DFT results

- MgY2Te4 (space group I41/amd), Se substituting for Te, 1 in 16: PET-OMat-S (machine-learned potential) substitution energy E_sub -0.7 eV
- Pt12WMo2 (space group I4/m): PET-MAD-S 1.6 (machine-learned potential) θD from elastic constants 315.3 K
- PdPt2Co5 (space group R3m): PET-OMat-S (machine-learned potential) elastic stiffness c44 78.39 GPa, ν (Hill average) 0.287
- ZrHf4S5Se5 (space group Cm), 2D sheet, 1-layer slab: HSE06+D3 calculated band-gap energy 1.5 eV
- AlZn2Y2 (space group P4/mbm): hybrid DFT (HSE06) DOS near EF (about ±0.4 eV) 0.646 states/eV per atom
- SnTe (space group Pnma), sheet, 1 layer: DFT (r2SCAN) E_vac − E_VBM 4.2 eV
- PtPdGe (space group P4/nmm): DFT (r2SCAN) volume per atom 16 Å³ per atom
- Y2SbTe (space group P4/mmm), (110) facet, 12.2 Å slab: r²SCAN+SOC (remark: doubtful) DOS near EF (about ±0.2 eV) 0.331 states/eV per atom
- PoHgSe2 (space group C2/m), sheet, 3 layers: rVV10 hole effective mass (harmonic mean over directions) 0.403 mₑ
- PbCa10Sb5 (space group C2/m), pair in the close arrangement: DFT (r2SCAN) (remark: doubtful: the average over energy may be far from the value at the Fermi level itself, and can even change the other way) DOS near EF (about ±0.4 eV) 0.235 states/eV per atom
- CoIr3 (space group Imm2), Mn-on-Co substitution (MnCo), 1 out of 9: DFT (PBEsol) unit cell dimension a 2.694 Å, b-axis lattice constant 8.554 Å, c-axis length 4.633 Å, mean distance between the dopant and its 12 nearest neighbours 2.660 Å, per-atom volume change ΔV/V0 -0.071 %
- ZnNi2PdSc4 (space group R-3m): DFT (PBEsol) DOS near EF (about ±0.2 eV) 0.772 states/eV per atom, Voigt–Reuss–Hill shear modulus 36.30 GPa, Hill Young's modulus EH 98.13 GPa, elastic stiffness c11 166.6 GPa, elastic stiffness c12 85.56 GPa, elastic stiffness c13 78.82 GPa
- Ga2AgLa2 (space group P4/mbm): hybrid DFT (HSE06) DOS near EF (about ±0.2 eV) 0.661 states/eV per atom
- Zr3Te, (110) film, about 10 Å thick: hybrid DFT (HSE06) calculated band-gap energy 0.0 eV
- Pb7SnSe8 (space group P-1), neutral Se vacancy (site 2 of 4), 32-atom cell, from the pure elements: MACE-MPA-0 (machine-learned potential) defect formation enthalpy ΔHf 1.8 eV
- HfZrSn6S16 (space group Cm): MS-B86bl (remark: doubtful: it includes the strain energy of another functional's geometry) ΔEf -0.6 eV per atom
- CoNi (space group C2/m), (001) surface, 7.5 Å film: DFT (PBEsol) γ_surf 2.6 J/m^2
- AlCu2CaS4 (space group I-42m), Cd-on-Al substitution (CdAl), 1 out of 4: hybrid DFT (HSE06) DOS near EF (about ±0.4 eV) 0.277 states/eV per atom
- Ge2Si (space group C2221), Al-on-Ge substitution (AlGe) (site 2 of 3), 1 out of 32: DFT (r2SCAN) unit cell dimension a 8.303 Å, b-axis lattice constant 8.315 Å, c-axis length 6.944 Å, mean distance between the dopant and its 4 nearest neighbours 2.473 Å, per-atom volume change ΔV/V0 0.156 %
- AlAuSc (space group P-62c), neutral Al on the Sc site (AlSc), supercell of 36 atoms: rVV10 DOS near EF (about ±0.4 eV) 0.462 states/eV per atom
- Zn2CaSi2 (space group I4/mmm), (100) facet, 4.2 Å slab: DFT (r2SCAN) (remark: doubtful) DOS near EF (about ±0.2 eV) 0.369 states/eV per atom
- AlInScY (space group F-43m): MACE-MPA-0 (machine-learned potential) ΔEf -0.4 eV per atom
- Zr3YC2S2 (space group P3m1), Si-on-C substitution (SiC) (next to 6 Zr), 1 out of 8: DFT (PBEsol) substitution energy E_sub 1.8 eV
- CoPt4Ni3Si4 (space group Pm): OFR2 DOS near EF (about ±0.4 eV) 0.313 states/eV per atom